Simulation summary

With r2SCAN+D3(BJ), we obtain for rhombohedral titanium nitride bromide (TiNBr) (R-3m, #166) (-1% strain applied along the [11-20] axis) a minimum optical phonon frequency ω_min at the Γ point (imaginary modes negative) of 83.99 cm⁻¹. Calculations on tetragonal Er2ScInO (P4/mmm, #123) with r2SCAN meta-GGA yield a V/N of 20 Å3/atom. Calculations on rhombohedral CuGaW2O6 (R3, #146) (+0.8% (0001) biaxial strain) with AM05 yield a DOS near E_F (about ±0.2 eV) of 0.528 states/eV per atom. Calculations on Mg3CdO4 (Cmmm) with SG4 yield a modulus of rigidity (Hill average) of 91.58 GPa, an aggregate Young's modulus Y (VRH) of 229.1 GPa, a Hill-averaged Poisson ratio of 0.251, an isotropic aggregate V_P of 7.427 km/s, a polycrystalline transverse sound velocity of 4.283 km/s and an elastic Debye temperature θ_D of 649.3 K.